Within HSE06 hybrid DFT, Tc on the Ti site (TcTi) in tetragonal strontium titanium trioxide (charge 0, spin 3/2, about C1 symmetry, nucleus: Tc with 6 O at 1.97 to 2.00 Å, part of the defect and with the most spin) (remark: transition-metal guests' couplings missed their lab check; some of the distortion may be the host's own; the orbital term is left out, and may be large) is found to have a ⁹⁹Tc principal hyperfine coupling constant of smallest magnitude of -329 MHz, an intermediate-magnitude principal value of the ⁹⁹Tc hyperfine tensor of -330 MHz, a principal value of A(⁹⁹Tc) largest in magnitude of -330 MHz and a core-electron part of the hyperfine constant A_iso(⁹⁹Tc) of -74.2 MHz.